r²SCAN+rVV10 gives Br3Eu2SbSr (P4/mmm, #123) an on-site magnetic moment m_Eu of 6.90 Bohr magnetons and an on-site magnetic moment m_Sb of -0.07 Bohr magnetons. r²SCAN gives Si2Ta3 (P4/mbm, #127) a reflectance (λ = 450 nm) of 48 %, a reflectance (λ = 550 nm) of 55 %, a reflectance (λ = 633 nm) of 56 % and a reflectance (λ = 650 nm) of 57 %. r²SCAN gives Ga4La3Zn2 (C2/m, #12) an average Bader charge of La of 1.47 e, an average Bader charge of Zn of -0.46 e and an average Bader charge of Ga of -0.87 e. r²SCAN gives HfN4Np2U (P2/m, #10) an average atomic basin volume of uranium from Bader analysis of 16.7 Å3, an average atomic basin volume of neptunium from Bader analysis of 18.0 Å3, an average atomic basin volume of hafnium from Bader analysis of 11.3 Å3 and an average atomic basin volume of nitrogen from Bader analysis of 11.7 Å3. r²SCAN+U predicts that AcCuO3Rb (C2/m, #12) has a magnetic moment of 0.00 μ_B/atom. r²SCAN+rVV10 gives C13H14O3S2 (P21) an E_hull of 193 meV per atom, a cohesive energy of 4.80 eV/atom and a theoretical density of 1.46 g/cm³. r²SCAN predicts that LaSb5O12 (R-3m) has an electron occupation of the 5p subshell per antimony atom of 1.2, a mean energy of the filled antimony 5p states measured from the valence band edge of -3.76 eV, an electron occupation of the 2p subshell per oxygen atom of 5.0 and a mean energy of the filled oxygen 2p states measured from the valence band edge of -2.29 eV. r²SCAN predicts that NiRh6Ru (P4/mmm, #123) has a formation enthalpy of 0.02 eV/atom. r²SCAN gives YCu5Ga2 (Immm) an average Bader charge of Y of 1.73 e, an average Bader charge of Cu of -0.28 e and an average Bader charge of Ga of -0.17 e. r²SCAN+rVV10 gives BiYZr (I4/mmm, #139) an average atomic basin volume of yttrium from Bader analysis of 18.5 Å3, an average atomic basin volume of zirconium from Bader analysis of 21.5 Å3 and an average atomic basin volume of bismuth from Bader analysis of 38.8 Å3. r²SCAN gives CInNZr3 (P-3m1, #164) a ⟨ε2^inter⟩ (800–2500 nm) of 35. r²SCAN+rVV10 gives C18H14N4 (P-1, #2) a bulk modulus of 15 GPa. r²SCAN predicts that Li3CuTe2 (Ibam) has a me*[100] of 0.56 m0, an electron m* (∥ c) of 0.83 m0 and a b-axis electron effective mass of 1.0 m0. r²SCAN predicts that AlMoZr (Amm2, #38) has an electron occupation of the 4d subshell per zirconium atom of 3.0, a centre of gravity of the occupied Zr 4d states with respect to the Fermi energy of -1.69 eV, an electron occupation of the 4d subshell per molybdenum atom of 5.4, a centre of gravity of the occupied Mo 4d states with respect to the Fermi energy of -2.14 eV, an electron occupation of the 3p subshell per aluminum atom of 2.3 and a centre of gravity of the occupied Al 3p states with respect to the Fermi energy of -2.98 eV. r²SCAN gives Fe2NbRu (F-43m, #216) a perceptual lightness L* of 80, a CIELAB red-green coordinate a* of -1, a CIELAB yellow-blue coordinate b* of -1 and a CIELAB chroma C* of 2. r²SCAN gives B2O6PaTl (C2/c, #15) an effective mass of holes at 3° to the c-axis of 4.1 m0, a mh* (3° from a*) of 4.5 m0 and a hole effective mass along the b axis of 6.8 m0. r²SCAN predicts that O12ScSr4Ti3 (Im-3m, #229) has a magnetization of 0.046 T and a spin polarization ratio at the Fermi level of -59 %. r²SCAN+rVV10 predicts that Cl6CuOsTl (C2, #5) has a conduction-band effective mass of 6.50 m0. r²SCAN gives HfPt (Pnma, #62) an imaginary part of the interband dielectric function at 0.5 eV of 51, an imaginary part of the interband dielectric function at 0.75 eV of 36, an imaginary part of the interband dielectric function at 1 eV of 23, an imaginary part of the interband dielectric function at 1.25 eV of 19, an imaginary part of the interband dielectric function at 1.5 eV of 18 and an imaginary part of the interband dielectric function at 2 eV of 17. r²SCAN predicts that Mo2V3W3 (Immm, #71) (remark: metallic, and in good metals electrons carry most of the heat) has a Pugh's ductility index (B/G) of 2.78, a longitudinal sound velocity of 5.56 km/s, a shear-wave speed cs of 2.74 km/s, a mean sound velocity vm of 3.08 km/s, a Debye characteristic temperature of 374 K and a κph,min of 1.0 W/m-K. HSE predicts that O6Pb2Pd (Pnnm, #58) has a theoretical bandgap energy of 1.65 eV. r²SCAN+rVV10 gives In2S2Se2Zn (P1, #1) an elastic stiffness constant C44 of 29.7 GPa, an elastic stiffness constant C55 of 29.1 GPa, an elastic stiffness constant C66 of 33.3 GPa, an elastic stiffness constant C14 of 0.2 GPa, an elastic stiffness constant C15 of 0.2 GPa and an elastic stiffness constant C16 of 0.8 GPa. r²SCAN+U+rVV10 gives Mn4(C2O4)(PO4)2·2H2O (P21/c, #14) an EFG tensor eigenvalue Vzz for C of 3.61 ×10²¹ V/m², a C quadrupolar asymmetry parameter ηQ of 0.32, an EFG tensor eigenvalue Vzz for P of -1.44 ×10²¹ V/m² and a P quadrupolar asymmetry parameter ηQ of 0.52. r²SCAN+U gives Co3Mn3O16Sb2 (P1, #1) a minimum Co–O interatomic distance of 1.85 angstrom, a minimum Mn–O interatomic distance of 1.87 angstrom and a minimum Sb–O interatomic distance of 1.95 angstrom.